Simulation summary

Task: estimate the PBEsol on r2SCAN+rVV10 geometries result for a Pca2_1 HfO2 (001) slab in vacuum (6 cation layers) (polar axis c, 1×2 cell, with 2 × (OH⁻ added on the positive face and H⁺ added on the negative face), doped with 1 Al for Hf and 1 interstitial H per 52 Å² cell, dopants in the middle layers) (remark: not checked against measurements).
Answer: Al dopant formation energy with α-Al2O3 and H2O as sources and monoclinic HfO2 as sink 0.516 eV per Al